DFT results

B2 Be1 Y1 (space group Pbam) by r2SCAN → ρ_calc 3.86 g/cm^3, formation energy ΔE_cp relative to the most competing phases 221 meV/atom, cohesion energy 5.38 eV per atom, N(E_F) 0.46 per eV per atom
Br5 Cl1 Cs2 In2 (space group I4mm) by r2SCAN+rVV10 → ρ_calc 4.27 g/cm^3, formation energy ΔE_cp relative to the most competing phases 21 meV/atom, cohesion energy 3.03 eV per atom
silver(I) sulfide (Ag2S) (space group P4/nmm) by r2SCAN+D4 → ρ_calc 6.30 g/cm^3; vs measured: Ag2S (acanthite, P21/c): density 7.24 g/cm³ (calculated from X-ray cell)
Li1 Pt1 Si1 (space group P4/nmm) by PBE → ρ_calc 7.36 g/cm^3, formation energy ΔE_cp relative to the most competing phases 119 meV/atom, cohesion energy 4.46 eV per atom, N(E_F) 0.33 per eV per atom
fluorite europous fluoride by r2SCAN+rVV10 → ρ_calc 6.55 g/cm^3, formation energy ΔE_cp relative to the most competing phases 9 meV/atom, cohesion energy 5.52 eV per atom, N(E_F) 0.06 per eV per atom; vs measured: density 6.495 g/cm³ (cubic)
B2 Ce1 Ir2 (space group Fddd) by r2SCAN → ρ_calc 12.05 g/cm^3, formation energy ΔE_cp relative to the most competing phases -69 meV/atom, cohesion energy 6.95 eV per atom
cubic cupric ferrite by r2SCAN+rVV10 → ρ_calc 5.47 g/cm^3, formation energy ΔE_cp relative to the most competing phases 117 meV/atom, cohesion energy 4.97 eV per atom, N(E_F) 0.35 per eV per atom; vs measured: density 5.42 g/cm³ (spinel, quenched)
vanadium ferrite (Fe2VO4) (space group Imma) by r2SCAN → ρ_calc 5.12 g/cm^3, formation energy ΔE_cp relative to the most competing phases 0 meV/atom, cohesion energy 5.60 eV per atom, N(E_F) 0.22 per eV per atom
iron monoxide (FeO) (space group I41/a) by r2SCAN+U → ρ_calc 5.80 g/cm^3, formation energy ΔE_cp relative to the most competing phases 15 meV/atom; vs measured: FeO (cubic, Fm-3m): density 5700 kg/m³ (298 K)
Li1 O4 Rb1 W1 (space group Cc) by r2SCAN → ρ_calc 4.47 g/cm^3, formation energy ΔE_cp relative to the most competing phases 7 meV/atom, cohesion energy 5.49 eV per atom
Co1 H6 O6 Si1 (space group P1) by r2SCAN+rVV10 → ρ_calc 3.34 g/cm^3, formation energy ΔE_cp relative to the most competing phases 43 meV/atom, cohesion energy 4.40 eV per atom
Cs1 Hf2 Lu1 O6 (space group Cmcm) by r2SCAN+rVV10 → ρ_calc 7.30 g/cm^3, formation energy ΔE_cp relative to the most competing phases 57 meV/atom, cohesion energy 7.08 eV per atom